Computed values

[hybrid DFT (HSE06)] Ru2TlO8 in C2/m, No. 12: calculated bandgap = 0.00 eV
[DFT (r2SCAN)] RhIr2Ga3 in P4/mmm: interband contribution to ε_2 at 0.5 eV = 24, interband contribution to ε_2 at 0.75 eV = 23, interband contribution to ε_2 at 1 eV = 26, interband contribution to ε_2 at 1.25 eV = 21, interband contribution to ε_2 at 1.5 eV = 19, interband contribution to ε_2 at 2 eV = 16
[DFT (r2SCAN)] Ni3Lu2B6 in Cmmm, No. 65: energy width ΔE of the hyperbolic window = 0.00 eV, average interband ε₂ between 800 and 2500 nm = 36
[DFT (r2SCAN)] Pt2TaTi in P4/mmm, No. 123: small-sphere absorption in water over the 400–700 nm range = 14 μm²/μm³, small-sphere absorption in water over the 700–1350 nm range = 4.6 μm²/μm³
[DFT (r2SCAN)] BaRh2In2 in I4/mmm: R(450 nm) = 52 %, R(550 nm) = 53 %, R(633 nm) = 53 %, R(650 nm) = 56 %
[DFT (r2SCAN)] Cu2Ca3Ge4 in C2/m, No. 12: CIE L* = 70, CIE 1976 a* coordinate = 2, b* value = -8, metric chroma C*_ab = 9
[DFT (r2SCAN)] Ta3W in Cmcm: real dielectric function ε_1(633 nm) = -0.54, imaginary relative permittivity (2nk) at 633 nm = 13
[r²SCAN+U] PaCe2O4Se in P4/mmm, No. 123: magnetization = 0.25 T, electron spin polarisation at ε_F = 100 %
[r²SCAN+rVV10] La2CaTe4 in I-42d, No. 122: m_h* (ab plane) = 0.54 m0, c-axis hole effective mass = 2.5 m0
[DFT (r2SCAN)] spinel CuCo2Se4 in Fd-3m: CIE L* = 74, CIE 1976 a* coordinate = -4, b* value = 5, metric chroma C*_ab = 6
[DFT (r2SCAN)] Ca2ScPt7Si3 in I-4m2: principal EFG component V_zz at the Ca site = 0.74 ×10²¹ V/m², Ca quadrupolar asymmetry parameter η_Q = 0.84, modulus of the calcium nuclear quadrupole coupling e²Qq/h = 0.725 MHz, highest nuclear quadrupole resonance frequency of calcium = 0.144 MHz, principal EFG component V_zz at the Sc site = -0.03 ×10²¹ V/m²
[r²SCAN+U] NiCuAgF6 in P-1, No. 2: avg. Bader vol. (Ag) = 15.8 Å3, avg. Bader vol. (Cu) = 8.8 Å3, avg. Bader vol. (Ni) = 8.6 Å3, avg. Bader vol. (F) = 13.3 Å3
[DFT (r2SCAN)] Ga3Ta5 in I4/mcm, No. 140: small-sphere absorption in water over the 400–700 nm range = 13 μm²/μm³, small-sphere absorption in water over the 700–1350 nm range = 5.4 μm²/μm³
[DFT (r2SCAN)] Sn7Gd3 in Cmmm, No. 65: shear elastic modulus = 34.8 GPa, Young's modulus (Y) = 87.8 GPa, Poisson's ratio = 0.26, theoretical density = 8.20 g/cm^3, B = 60.9 GPa, A_U = 0.54
[DFT (r2SCAN)] Y3Ir6P5 in Pmmn: avg. Bader vol. (Y) = 13.8 Å3, avg. Bader vol. (Ir) = 18.6 Å3, avg. Bader vol. (P) = 15.1 Å3
[DFT (r2SCAN)] Sb2O13Se4 in Pc, No. 7: bulk/shear modulus ratio = 1.72, longitudinal wave speed c_L = 4.19 km s⁻¹, transverse sound velocity = 2.39 km s⁻¹, mean sound speed = 2.66 km s⁻¹, Debye temperature = 328 K, κ_min = 0.86 W/m-K